compound & space group & system & functional & remark & result \\
\hline
Ni$_{5}$Al$_{3}$ & #65 & no deviation from stoichiometry, axial ratio b/a greater than 1 & RPBE + transition-state theory with r2SCAN vibrations & the same calculation in r2SCAN missed its lab check on diffusion in compounds; a lower path may exist & local Arrhenius slope −k$_{B}$ ∂ln D/∂(1/T) at 300 °C for net-transport, non-tracer D of whole formula units along a 3.29 eV; log10 D$_{a}$ of whole formula units (D$_{a}$ in cm²/s, net transport along a, not tracer) at 100 °C -44.3; log10 D$_{a}$ of whole formula units (D$_{a}$ in cm²/s, net transport along a, not tracer) at 300 °C -28.8; log10 D$_{a}$ of whole formula units (D$_{a}$ in cm²/s, net transport along a, not tracer) at 400 °C -24.5 \\
TiSi2 & Fddd & 0.2 at.% excess Si, with a the shortest axis and c the longest & r2SCAN + transition-state theory with r2SCAN vibrations & this method missed its lab check on diffusion in compounds; leaves out a mechanism that could be faster; a lower path may exist & local Arrhenius slope −k$_{B}$ ∂ln D/∂(1/T) at 300 °C for net-transport, non-tracer D of whole formula units along a 4.30 eV; log10 D$_{a}$ of whole formula units (D$_{a}$ in cm²/s, net transport along a, not tracer) at 100 °C -60.1; log10 D$_{a}$ of whole formula units (D$_{a}$ in cm²/s, net transport along a, not tracer) at 300 °C -39.8; log10 D$_{a}$ of whole formula units (D$_{a}$ in cm²/s, net transport along a, not tracer) at 400 °C -34.2; a-axis Arrhenius prefactor of the formula-unit diffusivity for net mass transport, non-tracer 0.009 cm²/s; activation volume ΔV* of the net-transport diffusion coefficient of complete formula units along a (not a tracer coefficient) 1.31 atomic volumes \\
Mo$_{5}$Si$_{3}$ & #140 & Si excess of 0.2 at.% & RPBE + transition-state theory with r2SCAN vibrations & the same calculation in r2SCAN missed its lab check on diffusion in compounds; a lower path may exist & E$_{a}$ of the formula-unit net-transport diffusivity (not tracer) at 300 °C, ⊥ c 4.78 eV; common logarithm of the basal-plane net-transport diffusivity (not the tracer value) of whole formula units in cm²/s at 100 °C -65.0; common logarithm of the basal-plane net-transport diffusivity (not the tracer value) of whole formula units in cm²/s at 300 °C -42.7; common logarithm of the basal-plane net-transport diffusivity (not the tracer value) of whole formula units in cm²/s at 400 °C -36.5 \\
ZrSi$_{2}$ & #63 & Si excess of 0.2 at.% & r2SCAN + transition-state theory with r2SCAN vibrations & this method missed its lab check on diffusion in compounds; a lower path may exist & Arrhenius activation energy of the c-axis mass-transport diffusion coefficient of complete formula units (not a tracer coefficient) at 300 °C 4.15 eV; log10 of the mass-transport (not tracer) diffusion coefficient of whole formula units in cm²/s at 100 °C along the c axis -56.1; log10 of the mass-transport (not tracer) diffusion coefficient of whole formula units in cm²/s at 300 °C along the c axis -36.6; log10 of the mass-transport (not tracer) diffusion coefficient of whole formula units in cm²/s at 400 °C along the c axis -31.2; frequency factor D$_{0}$ for net mass transport of complete formula units along [001], not tracer diffusion 0.8 cm²/s; diffusional activation volume, net transport of stoichiometric formula units rather than tracer, c direction 1.14 atomic volumes \\
RhSi & #62 & Rh excess of 0.2 at.% & r2SCAN + transition-state theory with r2SCAN vibrations & this method missed its lab check on diffusion in compounds; a lower path may exist & activation energy for net-transport (non-tracer) diffusion of whole formula units along the b axis at 300 °C 1.43 eV; base-10 logarithm of the formula-unit diffusion coefficient for net, non-tracer transport along [010], in cm²/s, at 100 °C -23.7; base-10 logarithm of the formula-unit diffusion coefficient for net, non-tracer transport along [010], in cm²/s, at 300 °C -17.0; base-10 logarithm of the formula-unit diffusion coefficient for net, non-tracer transport along [010], in cm²/s, at 400 °C -15.1; b-axis D$_{0}$ of the net-transport diffusivity of complete formula units, not tracer 4e-05 cm²/s; diffusional activation volume, net transport of stoichiometric formula units rather than tracer, b direction 0.70 atomic volumes \\
Ru$_{2}$Al$_{3}$ & #139 & Al excess of 0.2 at.% & RPBE + transition-state theory with r2SCAN vibrations & the same calculation in r2SCAN missed its lab check on diffusion in compounds; uses lower magnetic states in which it wasn't relaxed; a lower path may exist & E$_{a}$ of the formula-unit net-transport diffusivity (not tracer) at 300 °C, ⊥ c 3.28 eV; common logarithm of the basal-plane net-transport diffusivity (not the tracer value) of whole formula units in cm²/s at 100 °C -45.7; common logarithm of the basal-plane net-transport diffusivity (not the tracer value) of whole formula units in cm²/s at 300 °C -30.9; common logarithm of the basal-plane net-transport diffusivity (not the tracer value) of whole formula units in cm²/s at 400 °C -26.5 \\
Al$_{8}$Mo$_{3}$ & #12 & stoichiometric, monoclinic cell with β = 101° & r2SCAN + transition-state theory with r2SCAN vibrations & this method missed its lab check on diffusion in compounds; a lower path may exist & local Arrhenius slope −k$_{B}$ ∂ln D/∂(1/T) at 300 °C for net-transport, non-tracer D of whole formula units along a 5.28 eV; log10 D$_{a}$ of whole formula units (D$_{a}$ in cm²/s, net transport along a, not tracer) at 100 °C -69.8; log10 D$_{a}$ of whole formula units (D$_{a}$ in cm²/s, net transport along a, not tracer) at 300 °C -45.0; log10 D$_{a}$ of whole formula units (D$_{a}$ in cm²/s, net transport along a, not tracer) at 400 °C -38.1; a-axis Arrhenius prefactor of the formula-unit diffusivity for net mass transport, non-tracer 30 cm²/s; activation volume ΔV* of the net-transport diffusion coefficient of complete formula units along a (not a tracer coefficient) 1.48 atomic volumes \\
CuAl & C2/m & stoichiometric crystal, cell with β = 125° & PBEsol + transition-state theory with r2SCAN vibrations & the same calculation in r2SCAN missed its lab check on diffusion in compounds; leaves out a mechanism that could be faster; a lower path may exist & local Arrhenius slope −k$_{B}$ ∂ln D/∂(1/T) at 300 °C for net-transport, non-tracer D of whole formula units along a 1.92 eV; log10 D$_{a}$ of whole formula units (D$_{a}$ in cm²/s, net transport along a, not tracer) at 100 °C -26.3; log10 D$_{a}$ of whole formula units (D$_{a}$ in cm²/s, net transport along a, not tracer) at 300 °C -17.3; log10 D$_{a}$ of whole formula units (D$_{a}$ in cm²/s, net transport along a, not tracer) at 400 °C -14.7 \\
ScSi & Cmcm & 0.2 at.% excess Sc & RPBE + transition-state theory with r2SCAN vibrations & the same calculation in r2SCAN missed its lab check on diffusion in compounds; a lower path may exist & local Arrhenius slope −k$_{B}$ ∂ln D/∂(1/T) at 300 °C for net-transport, non-tracer D of whole formula units along a 4.04 eV; log10 D$_{a}$ of whole formula units (D$_{a}$ in cm²/s, net transport along a, not tracer) at 100 °C -55.7; log10 D$_{a}$ of whole formula units (D$_{a}$ in cm²/s, net transport along a, not tracer) at 300 °C -36.7; log10 D$_{a}$ of whole formula units (D$_{a}$ in cm²/s, net transport along a, not tracer) at 400 °C -31.4 \\
Al$_{3}$Zr & #221 & Zr excess of 0.2 at.% & RPBE + transition-state theory with r2SCAN vibrations & the same calculation in r2SCAN missed its lab check on diffusion in compounds; a lower path may exist & diffusion activation energy Q at 300 °C for net transport of entire formula units (not tracer diffusion) 1.30 eV; base-10 logarithm of the diffusion coefficient for net transport of the compound as whole formula units, non-tracer, in cm²/s, at 100 °C -22.5; base-10 logarithm of the diffusion coefficient for net transport of the compound as whole formula units, non-tracer, in cm²/s, at 300 °C -16.4; base-10 logarithm of the diffusion coefficient for net transport of the compound as whole formula units, non-tracer, in cm²/s, at 400 °C -14.7 \\
Ti$_{5}$Si$_{3}$ & #193 & Ti excess of 0.2 at.% & PBEsol + transition-state theory with r2SCAN vibrations & the same calculation in r2SCAN missed its lab check on diffusion in compounds; a lower path may exist & E$_{a}$ of the formula-unit net-transport diffusivity (not tracer) at 300 °C, ⊥ c 4.42 eV; common logarithm of the basal-plane net-transport diffusivity (not the tracer value) of whole formula units in cm²/s at 100 °C -61.4; common logarithm of the basal-plane net-transport diffusivity (not the tracer value) of whole formula units in cm²/s at 300 °C -40.0; common logarithm of the basal-plane net-transport diffusivity (not the tracer value) of whole formula units in cm²/s at 400 °C -34.3 \\
Cu$_{2}$Al$_{3}$ & #164 & Al excess of 0.2 at.% & r2SCAN + transition-state theory with r2SCAN vibrations & this method missed its lab check on diffusion in compounds; a lower path may exist & E$_{a}$ of the formula-unit net-transport diffusivity (not tracer) at 300 °C, ⊥ c 1.47 eV; common logarithm of the basal-plane net-transport diffusivity (not the tracer value) of whole formula units in cm²/s at 100 °C -20.9; common logarithm of the basal-plane net-transport diffusivity (not the tracer value) of whole formula units in cm²/s at 300 °C -14.1; common logarithm of the basal-plane net-transport diffusivity (not the tracer value) of whole formula units in cm²/s at 400 °C -12.2; D$_{0}$,⟂c(formula unit), net transport, not tracer 0.07 cm²/s; basal-plane activation volume for net diffusive transport of whole formula units (not tracer diffusion) 1.00 atomic volumes \\
Al$_{3}$V & #139 & D0_22 phase at stoichiometry & PBEsol + transition-state theory with r2SCAN vibrations & the same calculation in r2SCAN missed its lab check on diffusion in compounds; a lower path may exist & E$_{a}$ of the formula-unit net-transport diffusivity (not tracer) at 300 °C, ⊥ c 3.88 eV; common logarithm of the basal-plane net-transport diffusivity (not the tracer value) of whole formula units in cm²/s at 100 °C -51.9; common logarithm of the basal-plane net-transport diffusivity (not the tracer value) of whole formula units in cm²/s at 300 °C -33.6; common logarithm of the basal-plane net-transport diffusivity (not the tracer value) of whole formula units in cm²/s at 400 °C -28.6 \\
TiSi & #62 & Si excess of 0.2 at.% & RPBE + transition-state theory with r2SCAN vibrations & the same calculation in r2SCAN missed its lab check on diffusion in compounds; leaves out a mechanism that could be faster; a lower path may exist & local Arrhenius slope −k$_{B}$ ∂ln D/∂(1/T) at 300 °C for net-transport, non-tracer D of whole formula units along a 3.39 eV; log10 D$_{a}$ of whole formula units (D$_{a}$ in cm²/s, net transport along a, not tracer) at 100 °C -49.1; log10 D$_{a}$ of whole formula units (D$_{a}$ in cm²/s, net transport along a, not tracer) at 300 °C -33.2; log10 D$_{a}$ of whole formula units (D$_{a}$ in cm²/s, net transport along a, not tracer) at 400 °C -28.7 \\
Al5W & P6322 & 0.2 at.% excess W & RPBE + transition-state theory with r2SCAN vibrations & the same calculation in r2SCAN missed its lab check on diffusion in compounds; a lower path may exist & Arrhenius activation energy of the c-axis mass-transport diffusion coefficient of complete formula units (not a tracer coefficient) at 300 °C 2.90 eV; log10 of the mass-transport (not tracer) diffusion coefficient of whole formula units in cm²/s at 100 °C along the c axis -42.0; log10 of the mass-transport (not tracer) diffusion coefficient of whole formula units in cm²/s at 300 °C along the c axis -28.3; log10 of the mass-transport (not tracer) diffusion coefficient of whole formula units in cm²/s at 400 °C along the c axis -24.5 \\
AuAl & #11 & stoichiometric, monoclinic cell with β = 92° & RPBE + transition-state theory with r2SCAN vibrations & the same calculation in r2SCAN missed its lab check on diffusion in compounds; a lower path may exist & Arrhenius activation energy at 300 °C of the net-transport (not tracer) diffusivity of whole formula units (across (100)) 1.76 eV; log10 of the net-transport (not tracer) diffusivity of whole formula units in cm²/s at 100 °C (across (100)) -24.1; log10 of the net-transport (not tracer) diffusivity of whole formula units in cm²/s at 300 °C (across (100)) -15.9; log10 of the net-transport (not tracer) diffusivity of whole formula units in cm²/s at 400 °C (across (100)) -13.6 \\
TaSi2 & P6222 & 0.2 at.% excess Ta & RPBE + transition-state theory with r2SCAN vibrations & the same calculation in r2SCAN missed its lab check on diffusion in compounds; a lower path may exist & Arrhenius activation energy of the c-axis mass-transport diffusion coefficient of complete formula units (not a tracer coefficient) at 300 °C 1.61 eV; log10 of the mass-transport (not tracer) diffusion coefficient of whole formula units in cm²/s at 100 °C along the c axis -25.9; log10 of the mass-transport (not tracer) diffusion coefficient of whole formula units in cm²/s at 300 °C along the c axis -18.2; log10 of the mass-transport (not tracer) diffusion coefficient of whole formula units in cm²/s at 400 °C along the c axis -16.1 \\
Al$_{2}$La & #227 & Al excess of 0.2 at.% & r2SCAN + transition-state theory with r2SCAN vibrations & this method missed its lab check on diffusion in compounds; a lower path may exist & diffusion activation energy Q at 300 °C for net transport of entire formula units (not tracer diffusion) 1.71 eV; base-10 logarithm of the diffusion coefficient for net transport of the compound as whole formula units, non-tracer, in cm²/s, at 100 °C -29.7; base-10 logarithm of the diffusion coefficient for net transport of the compound as whole formula units, non-tracer, in cm²/s, at 300 °C -21.6; base-10 logarithm of the diffusion coefficient for net transport of the compound as whole formula units, non-tracer, in cm²/s, at 400 °C -19.3; Arrhenius prefactor of the formula-unit diffusivity for net mass transport, non-tracer 3e-07 cm²/s; activation volume ΔV* of the net-transport diffusion coefficient of complete formula units (not a tracer coefficient) 0.86 atomic volumes \\
Ni$_{3}$Si & #221 & Ni excess of 0.2 at.% & PBEsol + transition-state theory with r2SCAN vibrations & the same calculation in r2SCAN missed its lab check on diffusion in compounds; uses lower magnetic states in which it wasn't relaxed & diffusion activation energy Q at 300 °C for net transport of entire formula units (not tracer diffusion) 3.31 eV; base-10 logarithm of the diffusion coefficient for net transport of the compound as whole formula units, non-tracer, in cm²/s, at 100 °C -46.8; base-10 logarithm of the diffusion coefficient for net transport of the compound as whole formula units, non-tracer, in cm²/s, at 300 °C -31.3; base-10 logarithm of the diffusion coefficient for net transport of the compound as whole formula units, non-tracer, in cm²/s, at 400 °C -27.0 \\
Mo$_{3}$Al & #223 & Mo excess of 0.2 at.% & r2SCAN + transition-state theory with r2SCAN vibrations & this method missed its lab check on diffusion in compounds; a lower path may exist & diffusion activation energy Q at 300 °C for net transport of entire formula units (not tracer diffusion) 5.93 eV; base-10 logarithm of the diffusion coefficient for net transport of the compound as whole formula units, non-tracer, in cm²/s, at 100 °C -80.9; base-10 logarithm of the diffusion coefficient for net transport of the compound as whole formula units, non-tracer, in cm²/s, at 300 °C -53.1; base-10 logarithm of the diffusion coefficient for net transport of the compound as whole formula units, non-tracer, in cm²/s, at 400 °C -45.3; Arrhenius prefactor of the formula-unit diffusivity for net mass transport, non-tracer 0.1 cm²/s; activation volume ΔV* of the net-transport diffusion coefficient of complete formula units (not a tracer coefficient) 0.76 atomic volumes \\
ZrSi & #63 & Zr excess of 0.2 at.% & r2SCAN + transition-state theory with r2SCAN vibrations & this method missed its lab check on diffusion in compounds; a lower path may exist & activation energy for net-transport (non-tracer) diffusion of whole formula units along the b axis at 300 °C 5.43 eV; base-10 logarithm of the formula-unit diffusion coefficient for net, non-tracer transport along [010], in cm²/s, at 100 °C -74.1; base-10 logarithm of the formula-unit diffusion coefficient for net, non-tracer transport along [010], in cm²/s, at 300 °C -48.5; base-10 logarithm of the formula-unit diffusion coefficient for net, non-tracer transport along [010], in cm²/s, at 400 °C -41.4; b-axis D$_{0}$ of the net-transport diffusivity of complete formula units, not tracer 0.2 cm²/s; diffusional activation volume, net transport of stoichiometric formula units rather than tracer, b direction 1.36 atomic volumes \\
Re$_{2}$Al & #139 & stoichiometric composition & PBEsol + transition-state theory with r2SCAN vibrations & the same calculation in r2SCAN missed its lab check on diffusion in compounds; a lower path may exist & Arrhenius activation energy of the c-axis mass-transport diffusion coefficient of complete formula units (not a tracer coefficient) at 300 °C 7.48 eV; log10 of the mass-transport (not tracer) diffusion coefficient of whole formula units in cm²/s at 100 °C along the c axis -98.2; log10 of the mass-transport (not tracer) diffusion coefficient of whole formula units in cm²/s at 300 °C along the c axis -63.0; log10 of the mass-transport (not tracer) diffusion coefficient of whole formula units in cm²/s at 400 °C along the c axis -53.2 \\
Pd2Si & P-62m & stoichiometric crystal & PBEsol + transition-state theory with r2SCAN vibrations & the same calculation in r2SCAN missed its lab check on diffusion in compounds; a lower path may exist; may depend on the cell's size; the crystal distorts easily, so it may depend on the cell & E$_{a}$ of the formula-unit net-transport diffusivity (not tracer) at 300 °C, ⊥ c 3.54 eV \\
Al2Ti & Cmmm & stoichiometric crystal, with the a axis shorter than b & r2SCAN + transition-state theory with r2SCAN vibrations & this method missed its lab check on diffusion in compounds; uses lower magnetic states in which it wasn't relaxed; a lower path may exist & activation energy for net-transport (non-tracer) diffusion of whole formula units along the b axis at 300 °C 3.88 eV; base-10 logarithm of the formula-unit diffusion coefficient for net, non-tracer transport along [010], in cm²/s, at 100 °C -52.4; base-10 logarithm of the formula-unit diffusion coefficient for net, non-tracer transport along [010], in cm²/s, at 300 °C -34.1; base-10 logarithm of the formula-unit diffusion coefficient for net, non-tracer transport along [010], in cm²/s, at 400 °C -29.0; b-axis D$_{0}$ of the net-transport diffusivity of complete formula units, not tracer 1 cm²/s; diffusional activation volume, net transport of stoichiometric formula units rather than tracer, b direction 0.96 atomic volumes \\
AuAl2 & Fm-3m & 0.2 at.% excess Al & PBEsol + transition-state theory with r2SCAN vibrations & the same calculation in r2SCAN missed its lab check on diffusion in compounds; a lower path may exist & diffusion activation energy Q at 300 °C for net transport of entire formula units (not tracer diffusion) 2.49 eV; base-10 logarithm of the diffusion coefficient for net transport of the compound as whole formula units, non-tracer, in cm²/s, at 100 °C -35.3; base-10 logarithm of the diffusion coefficient for net transport of the compound as whole formula units, non-tracer, in cm²/s, at 300 °C -23.6; base-10 logarithm of the diffusion coefficient for net transport of the compound as whole formula units, non-tracer, in cm²/s, at 400 °C -20.4 \\
Al$_{3}$Ni & #62 & stoichiometric composition & RPBE + transition-state theory with r2SCAN vibrations & the same calculation in r2SCAN missed its lab check on diffusion in compounds; leaves out a mechanism that could be faster; a lower path may exist & local Arrhenius slope −k$_{B}$ ∂ln D/∂(1/T) at 300 °C for net-transport, non-tracer D of whole formula units along a 2.33 eV; log10 D$_{a}$ of whole formula units (D$_{a}$ in cm²/s, net transport along a, not tracer) at 100 °C -31.3; log10 D$_{a}$ of whole formula units (D$_{a}$ in cm²/s, net transport along a, not tracer) at 300 °C -20.3; log10 D$_{a}$ of whole formula units (D$_{a}$ in cm²/s, net transport along a, not tracer) at 400 °C -17.3 \\
CaSi & #63 & stoichiometric composition & PBEsol + transition-state theory with r2SCAN vibrations & the same calculation in r2SCAN missed its lab check on diffusion in compounds; a lower path may exist & Arrhenius activation energy of the c-axis mass-transport diffusion coefficient of complete formula units (not a tracer coefficient) at 300 °C 2.77 eV; log10 of the mass-transport (not tracer) diffusion coefficient of whole formula units in cm²/s at 100 °C along the c axis -38.1; log10 of the mass-transport (not tracer) diffusion coefficient of whole formula units in cm²/s at 300 °C along the c axis -25.0; log10 of the mass-transport (not tracer) diffusion coefficient of whole formula units in cm²/s at 400 °C along the c axis -21.4 \\
CoSi$_{2}$ & #225 & Si excess of 0.2 at.% & RPBE + transition-state theory with r2SCAN vibrations & the same calculation in r2SCAN missed its lab check on diffusion in compounds; a lower path may exist & diffusion activation energy Q at 300 °C for net transport of entire formula units (not tracer diffusion) 2.70 eV \\
RuSi & #221 & Ru excess of 0.2 at.% & r2SCAN + transition-state theory with r2SCAN vibrations & this method missed its lab check on diffusion in compounds; a lower path may exist & diffusion activation energy Q at 300 °C for net transport of entire formula units (not tracer diffusion) 3.82 eV; base-10 logarithm of the diffusion coefficient for net transport of the compound as whole formula units, non-tracer, in cm²/s, at 100 °C -50.3; base-10 logarithm of the diffusion coefficient for net transport of the compound as whole formula units, non-tracer, in cm²/s, at 300 °C -32.3; base-10 logarithm of the diffusion coefficient for net transport of the compound as whole formula units, non-tracer, in cm²/s, at 400 °C -27.3; Arrhenius prefactor of the formula-unit diffusivity for net mass transport, non-tracer 20 cm²/s; activation volume ΔV* of the net-transport diffusion coefficient of complete formula units (not a tracer coefficient) 1.31 atomic volumes \\
Pt2Si & I4/mmm & 0.2 at.% excess Pt & r2SCAN + transition-state theory with r2SCAN vibrations & this method missed its lab check on diffusion in compounds; a lower path may exist & E$_{a}$ of the formula-unit net-transport diffusivity (not tracer) at 300 °C, ⊥ c 2.89 eV; common logarithm of the basal-plane net-transport diffusivity (not the tracer value) of whole formula units in cm²/s at 100 °C -41.0; common logarithm of the basal-plane net-transport diffusivity (not the tracer value) of whole formula units in cm²/s at 300 °C -27.0; common logarithm of the basal-plane net-transport diffusivity (not the tracer value) of whole formula units in cm²/s at 400 °C -23.2; D$_{0}$,⟂c(formula unit), net transport, not tracer 0.03 cm²/s; basal-plane activation volume for net diffusive transport of whole formula units (not tracer diffusion) 0.73 atomic volumes \\
Rh$_{2}$Si & #62 & Si excess of 0.2 at.% & PBEsol + transition-state theory with r2SCAN vibrations & the same calculation in r2SCAN missed its lab check on diffusion in compounds; a lower path may exist & local Arrhenius slope −k$_{B}$ ∂ln D/∂(1/T) at 300 °C for net-transport, non-tracer D of whole formula units along a 2.36 eV; log10 D$_{a}$ of whole formula units (D$_{a}$ in cm²/s, net transport along a, not tracer) at 100 °C -34.6; log10 D$_{a}$ of whole formula units (D$_{a}$ in cm²/s, net transport along a, not tracer) at 300 °C -23.5; log10 D$_{a}$ of whole formula units (D$_{a}$ in cm²/s, net transport along a, not tracer) at 400 °C -20.4 \\
NiSi & #62 & Si excess of 0.2 at.% & r2SCAN + transition-state theory with r2SCAN vibrations & this method missed its lab check on diffusion in compounds; a lower path may exist & local Arrhenius slope −k$_{B}$ ∂ln D/∂(1/T) at 300 °C for net-transport, non-tracer D of whole formula units along a 2.69 eV; log10 D$_{a}$ of whole formula units (D$_{a}$ in cm²/s, net transport along a, not tracer) at 100 °C -38.6; log10 D$_{a}$ of whole formula units (D$_{a}$ in cm²/s, net transport along a, not tracer) at 300 °C -25.8; log10 D$_{a}$ of whole formula units (D$_{a}$ in cm²/s, net transport along a, not tracer) at 400 °C -22.3; a-axis Arrhenius prefactor of the formula-unit diffusivity for net mass transport, non-tracer 0.006 cm²/s; activation volume ΔV* of the net-transport diffusion coefficient of complete formula units along a (not a tracer coefficient) 0.68 atomic volumes \\